With HSE06+D3(BJ), we obtain for interstitial H near the interface of amorphous SiO2 on monolayer MoS2 (0.4 Å into the monolayer MoS2 from interface 1, bonded to 1 O at charge +1, bonded to 1 S at charge -1, Fermi level at the VBM of monolayer MoS2, against H2 molecules) (remark: one site in one model; not checked against measurements) an E^f (q = 0) of 1.49 eV and an E^f (q = -1) of 3.26 eV.
With r²SCAN+rVV10//rev-vdW-DF2, we obtain for Al(CH3)Cp adsorbed on Al/Ru-terminated RuAl(110) (remark: the same calculation in rev-vdW-DF2 missed its lab check; an adsorbate's ring lies on the surface, and has nearly left its metal; some starts fell apart, so it may be short-lived; the slab's lower magnetic state isn't used) a formation energy w.r.t. Al(s) + CH4(g) + H2(g) of 4.27 eV.
Calculations on SiH3 adsorbed on Mo(321) precovered with 5.4 Si per nm² (1.11 nm² cell) with r²SCAN+rVV10//rev-vdW-DF2 (remark: the same calculation in rev-vdW-DF2 missed its lab check on clean surfaces; an adsorbed state may be short-lived) yield an E_form using SiH4 gas and H2 gas as references of -2.09 eV and an E_ads − E_ads(clean surface), positive if weaker of 0.65 eV.
With optB88-vdW//rev-vdW-DF2, we obtain for Al(CH3)2 adsorbed on Al/Rh-terminated RhAl(110) precovered with 3.0 PF3 per nm² (1.01 nm² cell) (remark: the same calculation in rev-vdW-DF2 missed its lab check on clean surfaces) a formation energy w.r.t. Al(s) + CH4(g) + H2(g) of -0.28 eV and an E_ads − E_ads(clean surface), positive if weaker of -0.08 eV.
With RPBE//rev-vdW-DF2, we obtain for adsorbed SiF2I on the Mo–Si-terminated t-MoSi2(110) surface (t = tetragonal) (remark: the same calculation in rev-vdW-DF2 missed its lab check) a ΔEf [HF(g)/SiH4(g)/HI(g)/H2(g) reference] of -3.97 eV.
With optB88-vdW//rev-vdW-DF2, we obtain for CHOH adsorbed on the Rh(100) surface (remark: the same calculation in rev-vdW-DF2 missed its lab check) a formation energy relative to CH4(g), H2O(g) and H2(g) of 0.93 eV.
Calculations on a neutral hafnium-site vacancy in cubic CHf (Fm-3m, No. 225) with PBEsol on r²SCAN geometries (remark: not checked against measurements; the vacancy reconstructs) yield a formation energy relative to bulk Hf of 9.01 eV.
Calculations on interstitial C near the SiO2 interfaces with the +c and −c polar faces of 4H-SiC (interface model 3) (5.4 Å into the 4H-SiC from interface 2, the C face, (000-1), of 4H-SiC against SiO2, bonded to 1 C + 2 Si at charge +2, bonded to 4 Si at charge -2, Fermi level at the VBM of 4H-SiC, against graphite) with HISS (remark: one site in one model; not checked against measurements) yield an E^f (q = +2) of 3.86 eV, an E^f (q = +1) of 4.77 eV, an E^f (q = 0) of 6.47 eV and an E^f (q = -1) of 9.61 eV.
With optB88-vdW//rev-vdW-DF2, we obtain for CH3CH2CH adsorbed on the (10-11) facet of Ni2Al3 with Al as the terminating layer (remark: the same calculation in rev-vdW-DF2 missed its lab check) an E_form using CH4 gas and H2 gas as references of 1.36 eV.
With RPBE//rev-vdW-DF2, we obtain for CH3CH2CH2 adsorbed on Si-terminated ZrSi2(021) (axes c < a < b) (remark: the same calculation in rev-vdW-DF2 missed its lab check) an E_form using CH4 gas and H2 gas as references of 1.77 eV.
Calculations on interstitial O near the interface of HfSiO4 on Si(001) (0.8 Å into the amorphous HfSiO4 from interface 2, the lower (001) face of Si against HfSiO4, bonded to 2 Hf at charge 0, bonded to 1 Hf + 1 Si at charge -2, Fermi level at the VBM of Si, against O2 molecules) with r2SCAN (remark: one site in one model; the defect moves or rebonds away from this site; its depth differs with its charge; not checked against measurements) yield an E^f (q = -2) of -2.21 eV.
With HSE06, we obtain for indium on the hafnium site near the interface of a-HfO2 on a-InGaZn4O7 (1.1 Å into amorphous HfO2 from interface 2, site bonded to 6 O, EF at the VBM of amorphous InGaZn4O7, vs tetragonal In and hcp Hf) (remark: one site in one model; a hybrid's energy for a metal is a doubtful reference; not checked against measurements) an E^f (q = +1) of 6.02 eV and an E^f (q = 0) of 7.71 eV.
With r²SCAN+rVV10, we obtain for a W vacancy near the interface of amorphous HfO2 on monolayer WS2 (3.1 Å into the monolayer WS2 from interface 2, at a site bonded to 6 S, Fermi level at the VBM of monolayer WS2, against bcc W) (remark: one site in one model; not converged with the cell's size; not checked against measurements) an E^f (q = +2) of 6.16 eV and an E^f (q = -4) of 12.09 eV.
Calculations on a substitutional nitrogen impurity (N_O) in amorphous In-Ga-Zn-O of composition In:Ga:Zn = 2:2:1 (site: O, original coordination: 2 Ga (1.85, 1.86 Å) + 1 In (2.25 Å), Fermi level: CBM, reference states: ½N2 and ½O2) with DD-PBE0 (remark: a learned potential made the glass; not checked against measurements, and a related check on crystals missed; one site in one model; includes a lasting rearrangement of the glass) yield a defect formation energy E^f[X^q] for q = -1 of 3.72 eV.
Calculations on dmap adsorbed on Al/Ni-terminated NiAl(110) precovered with 5.3 Al(CH3) per nm² (0.94 nm² cell, dmap: 1-dimethylamino-2-propoxide) with rev-vdW-DF2 (remark: this method missed its lab check on clean surfaces; an adsorbed state may be short-lived) yield a ΔEf [CH4(g)/H2O(g)/NH3(g)/H2(g) reference] of 3.99 eV and an E_ads − E_ads(clean surface), positive if weaker of 1.03 eV.
Calculations on SiH2I on the Si-terminated IrSi(011) surface (axes b < a < c) with a precoverage of 8.9 Cl per nm² (surface cell area 1.57 nm²) with r²SCAN+rVV10//rev-vdW-DF2 (remark: the same calculation in rev-vdW-DF2 missed its lab check on clean surfaces) yield a formation energy relative to SiH4(g), HI(g) and H2(g) of -2.37 eV.